{"formula": "a-GaZnO (Ga:Zn = 1:1)", "case": "O atom (neighbours Ga at 1.79 Å (which has 4 O), Zn at 1.92 Å (4 O), Zn at 2.05 Å (5 O); 2.67 Å from the defect) at interstitial H (charge -1; as H on metal; nearest metals Ga at 1.6 Å, Zn at 1.7 Å, Zn at 2.7 Å, Ga at 2.7 Å and Ga at 3.2 Å)", "xc": "LAK ΔSCF on r²SCAN geometries", "remark": "not checked against measurements; a learned potential made the glass; usually not the lowest form at this charge; includes a lasting rearrangement of the glass; without the cell's charged background, about 0.2 eV higher per unit of positive charge", "EB(O 1s) − ⟨EB(O 1s, defect-free film)⟩ [eV]": -0.76}
{"formula": "amorphous In-Ga-Zn oxide (In:Ga:Zn = 10:1:1)", "case": "O atom (neighbours In at 2.06 Å (which has 5 O), In at 2.10 Å (5 O), In at 2.17 Å (5 O); 2.54 Å from the defect) at an O vacancy (charge 0; the missing O was bonded to 3 In and 1 Ga; nearest metals Ga at 1.5 Å, In at 2.2 Å, In at 2.2 Å, In at 2.8 Å and In at 3.6 Å)", "xc": "LAK ΔSCF on r²SCAN geometries", "remark": "not checked against measurements; a learned potential made the glass; the structure isn't a minimum in HSE06; includes a lasting rearrangement of the glass", "EB(O 1s) − ⟨EB(O 1s, defect-free film)⟩ [eV]": -0.07}
{"formula": "cubic Y2O3", "sg": "Ia-3", "case": "defect pair of a substitutional Ge impurity at the Y site and a substitutional Hf impurity at the Y site, charge -2, on the Y site with 6 O at 2.28 Å and the Y site with 6 O at 2.25 to 2.33 Å, atom: O with 1 Hf at 1.97 Å and 2 Y at 2.20 to 2.31 Å, 2.0 Å from the defect", "xc": "PBEsol ΔSCF on r²SCAN geometries", "remark": "such values missed their lab check", "O 1s XPS chemical shift relative to the defect-free host [eV]": -0.91}
{"formula": "a-HfO2/ML-WSe2", "case": "O atom (bonded to 2 Hf at 1.96 to 2.00 Å with an angle of 107°; 3.9 Å from the defect's centre; 0.8 Å into the amorphous HfO2 from the interface) at a Se vacancy with added 2 H (charge 0; 2.0 Å into the monolayer WSe2 from the interface) in a stack", "xc": "HSE06 ΔSCF on HSE06+D3(BJ) geometries", "remark": "atoms' shifts narrowly missed their lab check; one small model of the interface", "O 1s binding energy shift with respect to the same atom without the defect [eV]": 0.13}
{"formula": "amorphous oxide with a metal composition of In:Ga:Zn = 3:1:1", "case": "O atom (neighbours Ga at 1.89 Å (which has 4 O), Ga at 1.89 Å (4 O), In at 2.21 Å (5 O); 2.49 Å from the defect) at interstitial H (charge -1; as H on metal; nearest metals In at 1.7 Å, Ga at 2.4 Å, Ga at 2.9 Å, In at 2.9 Å and In at 3.2 Å)", "xc": "r²SCAN ΔSCF", "remark": "not checked against measurements; a learned potential made the glass; usually not the lowest form at this charge; without the cell's charged background, about 0.2 eV higher per unit of positive charge", "EB(O 1s) − ⟨EB(O 1s, defect-free film)⟩ [eV]": 0.25}
{"formula": "rutile GeO2", "case": "defect pair of a substitutional Ga impurity at the Ge site and the O vacancy, charge -1, atom: O with 2 Ge at 1.86 to 1.87 Å and 1 Ga at 1.91 Å, 1.9 Å from the defect", "xc": "PBEsol ΔSCF on r²SCAN geometries", "remark": "such values missed their lab check", "O 1s XPS chemical shift relative to the defect-free host [eV]": -0.55}
{"formula": "a-InZnO (In:Zn = 2:1)", "case": "O atom (neighbours In at 2.06 Å (which has 5 O), In at 2.09 Å (6 O), In at 2.15 Å (6 O)), pristine, quenched model 7", "xc": "HSE06 ΔSCF on r²SCAN geometries", "remark": "not checked against measurements; a learned potential made the glass", "EB(O 1s) − ⟨EB(O 1s, defect-free film)⟩ [eV]": -0.14}
{"formula": "HfO2 on Si(001)", "case": "O atom (bonded to 3 Hf at 2.00 to 2.17 Å; 3.5 Å from the defect's centre; 2.9 Å into the amorphous HfO2 from the interface) at an O vacancy with added H (charge +3; 0.5 Å into the amorphous HfO2 from the interface) in a stack", "xc": "HSE06 ΔSCF", "remark": "atoms' shifts narrowly missed their lab check; one small model of the interface; includes a wider rearrangement of the stack; atoms move off their sites; the passivant doesn't stay bonded at the defect", "O 1s binding energy shift relative to the average inside the defect-free amorphous HfO2 [eV]": 0.42}
{"formula": "amorphous Al2O3 film with Mo(110) top and bottom electrodes and 6.2 × 10¹⁴ cm⁻² of extra oxygen", "case": "O atom (bonded to 3 Al at 1.74 to 1.93 Å; 2.8 Å from the defect's centre; 3.1 Å into the amorphous Al2O3 from the electrode's outer plane) at H on O's site (1.0 Å outside the electrode's outer plane) in a stack", "xc": "r²SCAN ΔSCF", "remark": "atoms' shifts narrowly missed their lab check; one small model of the interface; the stack has a lower, rebuilt form", "O 1s binding energy shift with respect to the same atom without the defect [eV]": 0.04}
{"formula": "a-InZnO (In:Zn = 1:1)", "case": "O atom (neighbours Zn at 1.95 Å (which has 4 O), In at 2.07 Å (5 O), In at 2.13 Å (5 O); 3.56 Å from the defect) at an O vacancy (charge 0; the missing O was bonded to 1 In and 3 Zn; nearest metals In at 1.5 Å, Zn at 1.9 Å, Zn at 2.2 Å, Zn at 2.9 Å and Zn at 3.3 Å)", "xc": "HSE06 ΔSCF on r²SCAN geometries", "remark": "not checked against measurements; a learned potential made the glass", "EB(O 1s) − ⟨EB(O 1s, defect-free film)⟩ [eV]": -0.45}
{"formula": "GaN(0001)–HfO2 interface structure", "case": "O atom (bonded to 1 N at 1.48 Å and 2 Hf at 2.35 to 2.40 Å; 1.5 Å from the defect's centre; 0.4 Å into the amorphous HfO2 from the interface at the N face (000-1) of GaN) at an N dangling bond (backed by three Ga) (charge +1; 0.9 Å into the GaN from the interface at the N face (000-1) of GaN) in a stack", "xc": "r²SCAN ΔSCF on HSE06 geometries", "remark": "atoms' shifts narrowly missed their lab check; one small model of the interface; the defect has rebonded away from its first site", "O 1s binding energy shift with respect to the same atom without the defect [eV]": 1.58}
{"formula": "all-amorphous ZrO2-on-Al2O3 stack", "case": "O atom (bonded to 3 Al at 1.76 to 1.90 Å; 2.8 Å from the defect's centre; 2.7 Å into the amorphous Al2O3 from the interface) at an O vacancy (charge +2; 4.2 Å into the amorphous Al2O3 from the interface) in a stack", "xc": "r²SCAN ΔSCF on HSE06 geometries", "remark": "atoms' shifts narrowly missed their lab check; one small model of the interface; includes a wider rearrangement of the stack; includes this model's interface dipole", "O 1s binding energy shift relative to the average inside the defect-free amorphous ZrO2 [eV]": 1.77}